non-crystalline InGaZnO4, Ga atom (bonded to 4 O; to 5 O without the defect; 2.31 Å from the defect) at interstitial H (charge -1; as a hydroxyl; nearest metals Ga at 2.3 Å, Ga at 2.5 Å, Zn at 2.8 Å, In at 2.9 Å and In at 3.0 Å) by HSE06 on r2SCAN geometries (remark: such values missed their lab check; a learned potential made the glass; it may ionize in a larger cell; metals trap two of the electrons, and in HSE06 such forms are almost never as stable as charge +1; includes a lasting rearrangement of the glass) => ⁷¹Ga quadrupolar coupling constant C_Q 19.5 MHz